Zn2HgS3 in P1, no. 1
functional: LDA
mean atomic volume: 18.5 Å³ per atom

FeAlGe in P4/nmm, no. 129, (001)-oriented surface, 5.5 Å film
functional: AM05
remark: doubtful: it includes the strain energy of another functional's geometry
surface energy: 1.54 J/m^2